Within r²SCAN, ordered Rb0.5K0.5BiO3 (R3) is found to have a magnetization M of 0.00 μB/atom.
Within r²SCAN, GaBaSiH (P3m1) is found to have a magnetization M of 0.00 μB/atom.
Within r2SCAN+rVV10, tetragonal TiSrO3 (I4/mcm) is found to have a magnetization M of 0.00 μB/atom.
Within GGA-PBEsol, RuRe4TiN2 (P-6m2) is found to have a magnetization M of 0.00 μB/atom.
Within r²SCAN, Os3Hf2LiSi3 (Amm2) is found to have a magnetization M of 0.00 μB/atom.
Within r²SCAN, GaPt2Zr2Sb (P-4m2) is found to have a magnetization M of 0.00 μB/atom.
Within r²SCAN, Bi4Si9O24 (P-6) is found to have a magnetization M of 0.00 μB/atom.
Within r²SCAN, ZnTi (P4/mmm) is found to have a magnetization M of 0.00 μB/atom.
Ir2CsB2 (I4/mmm) was studied in r²SCAN, where its magnetization M equals 0.00 μB/atom.
Al3Zr3C5 (R3m) was studied in r²SCAN, where its magnetization M equals 0.00 μB/atom.
Within r²SCAN, Mg2ScAlO5 (P63/mmc) is found to have a magnetization M of 0.00 μB/atom.
Within r2SCAN+rVV10, AlCaLi3Te2Se2 (Pnma) is found to have a magnetization M of 0.00 μB/atom.
Within r²SCAN, alpha-GaO(OH) (Pnma) is found to have a magnetization M of 0.00 μB/atom.
Within vdW-DF3-opt2, As4XeKrO6 (P1) is found to have a magnetization M of 0.00 μB/atom.
Within optB86b-vdW, CuRa (R-3m) is found to have a magnetization M of 0.00 μB/atom.
Within r²SCAN, Au2Er (I4/mmm) (remark: 4f moments left out) is found to have a magnetization M of 0.00 μB/atom.